First-principles data

Task: estimate the PBEsol ΔSCF on r2SCAN geometries result for an interstitial Li atom neighboring S substituting for O (Li_i–S_O) in wurtzite OZn (space group P6_3mc, No. 186) (charge +1, atom: S with 4 Zn at 2.25 to 2.27 Å and 1 Li at 2.57 Å, part of the defect) (remark: such values missed their lab check, which had only other elements).
Answer: S 2p core-level shift with respect to S_O in the 0 charge state 0.52 eV

Task: estimate the HSE06 ΔSCF on r2SCAN geometries result for O substituting for S neighboring O substituting for S (O_S–O_S) in 2H-MoS2 (space group P6_3/mmc, No. 194) (2H polytype, at the measured lattice, charge 0, atom: S with 3 Mo at 2.39 to 2.41 Å, 5.5 Å from the defect) (remark: such values missed their lab check, which had only other elements).
Answer: S 2p core-electron binding energy shift (ΔCEBE) relative to the pristine lattice 0.06 eV

Q: What does r2SCAN ΔSCF give for a W vacancy neighboring C substituting for S (V_W–C_S) in 2H-S2W (2H polytype, at the measured lattice, charge -2, atom: S with 1 C at 1.79 Å and 2 W at 2.42 to 2.43 Å, 1.8 Å from the defect) (remark: such values missed their lab check, which had only other elements)?
A: The S 2p core-electron binding energy shift (ΔCEBE) relative to the pristine lattice is -0.17 eV, the initial-state contribution to the S 2p core-level shift relative to the perfect crystal is -0.25 eV and the final-state term of the S 2p CLS (referenced to the defect-free bulk) is 0.08 eV.

Task: estimate the r2SCAN ΔSCF result for the O self-interstitial neighboring S substituting for O (O_i–S_O) in monoclinic HfO2 (space group P2_1/c, No. 14) (charge -2, on the O site with 3 Hf at 2.04 to 2.14 Å, atom: S with 5 Hf at 2.40 to 3.07 Å and 9 O at 2.60 to 3.01 Å, part of the defect) (remark: such values missed their lab check, which had only other elements).
Answer: S 2p core-level shift with respect to S_O in the 0 charge state -0.51 eV, initial-state S 2p binding-energy shift with respect to the S_O defect with charge 0 -0.45 eV and final-state contribution to the S 2p core-level shift relative to S on the O site in charge state 0 -0.06 eV

Q: What does HSE06 ΔSCF on r2SCAN geometries give for a substitutional Zn impurity neighboring a substitutional S impurity (Zn_Si–S_Si) in Si-I (charge 0, atom: S with 3 Si at 2.34 Å and 1 Zn at 2.61 Å, part of the defect) (remark: such values missed their lab check, which had only other elements; one k-point can split like atoms by about 0.3 eV; less sure, as charge may have moved towards the hole)?
A: The S 2p core-level shift with respect to S_Si in the 0 charge state is 0.58 eV.

Task: estimate the PBEsol ΔSCF on r2SCAN geometries result for an interstitial Cu atom neighboring S substituting for O (Cu_i–S_O) in α-quartz O2Si (space group P3_221, No. 154) (charge +1, atom: S with 2 Si at 2.12 to 2.13 Å and 1 Cu at 2.13 Å, part of the defect) (remark: such values missed their lab check, which had only other elements).
Answer: S 2p core-level shift with respect to S_O in the 0 charge state 1.61 eV

Q: What does PBEsol ΔSCF on HSE06+D3(BJ) geometries give for an S atom (bonded to 1 O at 1.53 Å and 3 Mo at 2.37 to 2.39 Å; 1.5 Å from the defect's centre; 1.3 Å into the monolayer MoS2 from the interface) at an O dangling bond (backed by one Al) (charge +1; 0.2 Å into the amorphous Al2O3 from the interface) in a stack of a-Al2O3 on monolayer MoS2 (remark: atoms' shifts narrowly missed their lab check; one small model of the interface; atoms move off their sites)?
A: The S 2p binding energy shift with respect to the same atom without the defect is 2.61 eV, the initial-state S 2p binding energy shift relative to the same atom in the defect-free structure is 2.49 eV and the final-state contribution to the S 2p core-level shift relative to the same atom without the defect is 0.12 eV.

Q: What does HSE06 ΔSCF on HSE06+D3(BJ) geometries give for an S atom (bonded to 3 W at 2.39 to 2.41 Å and 1 Hf at 2.94 Å; 1.5 Å into the monolayer WS2 from the interface) in a stack of a-HfO2 on monolayer WS2 (remark: atoms' shifts narrowly missed their lab check; one small model of the interface)?
A: The core-level S 2p binding-energy shift (relative to the mean line inside the monolayer WS2) is 0.35 eV.